DFT results

Within optPBE-vdW, Ta4RhSn in No. 97 is found to have an electronic density of states near the Fermi level (within about 0.4 eV) of 0.899 states/eV per atom.
CaAu2Zn5 in No. 71 was studied in r2SCAN, where its electronic density of states near the Fermi level (within about 0.4 eV) equals 0.375 states/eV per atom.
A neutral hydrogen interstitial defect (H_i) in Hf3Rh2Al3 in No. 189 (24-atom cell) was studied in PBEsol, where its electronic density of states near the Fermi level (within about 0.4 eV) equals 0.453 states/eV per atom.
A neutral strontium vacancy (V_Sr) in ordered SrPd2As1.5Sb0.5 in No. 115 (30-atom cell) was studied in r2SCAN, where its electronic density of states near the Fermi level (within about 0.4 eV) equals 0.506 states/eV per atom.
Boron substituting for carbon (B_C) in Zr2TiC in No. 187 (1 in 8) was studied in r2SCAN (remark: doubtful: the average over energy may be far from the value at the Fermi level itself, and can even change the other way), where its electronic density of states near the Fermi level (within about 0.4 eV) equals 0.765 states/eV per atom.
La3RhPt2In3 in No. 157 was studied in PBEsol, where its electronic density of states near the Fermi level (within about 0.4 eV) equals 0.708 states/eV per atom.
Mg3Y3Rh2Zn in No. 157 was studied in r2SCAN+SOC, where its electronic density of states near the Fermi level (within about 0.4 eV) equals 0.616 states/eV per atom.
A neutral Te vacancy (next to 1 Cd and 5 Sn) in CdSn4Te5 in I4/mmm (50-atom cell) was studied in r2SCAN, where its electronic density of states near the Fermi level (within about 0.4 eV) equals 0.170 states/eV per atom.
Aluminum substituting for nickel (Al_Ni) (site 1 of 2) in La4Ni3O8 (La438) in No. 69 (1 in 6) was studied in r2SCAN+rVV10, where its electronic density of states near the Fermi level (within about 0.4 eV) equals 0.087 states/eV per atom, its DOS spin polarization near E_F equals 36.05 %, its net magnetic moment of the simulation cell (spin only) equals 4.707 μ_B and its maximum atom-resolved spin moment equals 1.013 μ_B.
Within r2SCAN+SOC, Y2SiSe in No. 123 is found to have an electronic density of states near the Fermi level (within about 0.4 eV) of 0.217 states/eV per atom.
Within LDA, bismuth substituting for molybdenum (Bi_Mo) (site 3 of 3) in Mo7CrN8 in No. 156 (1 in 14) is found to have an electronic density of states near the Fermi level (within about 0.4 eV) of 0.478 states/eV per atom, a DOS spin polarization near E_F of -1.69 %, a net magnetic moment of the simulation cell (spin only) of 0.455 μ_B and a maximum atom-resolved spin moment of 0.490 μ_B.
Silver substituting for palladium (Ag_Pd) in δ-Pd2Al3 in No. 164 (5.56% Ag) was studied in PBEsol, where its electronic density of states near the Fermi level (within about 0.4 eV) equals 0.237 states/eV per atom.
A neutral sulfur vacancy (V_S) (4-fold site) in Hf4AuS8 in No. 119 (26-atom cell) was studied in HSE06, where its electronic density of states near the Fermi level (within about 0.4 eV) equals 0.276 states/eV per atom.
VNbW2O10 in No. 99 was studied in PBEsol (remark: doubtful: the moment doesn't fit the electron count, so bands are partly filled on this k-mesh), where its electronic density of states near the Fermi level (within about 0.4 eV) equals 0.258 states/eV per atom, its DOS spin polarization near E_F equals -3.92 % and its maximum atom-resolved spin moment equals 0.534 μ_B.
Within N12, CdO in Fm-3m (remark: doubtful: the average over energy may be far from the value at the Fermi level itself, and can even change the other way) is found to have an electronic density of states near the Fermi level (within about 0.4 eV) of 0.293 states/eV per atom.
Within PBEsol, phosphorus substituting for nitrogen (P_N) (site 3 of 8) in ordered TaW0.5Mo2.5N4 in No. 156 (12.5% P) is found to have an electronic density of states near the Fermi level (within about 0.4 eV) of 0.405 states/eV per atom.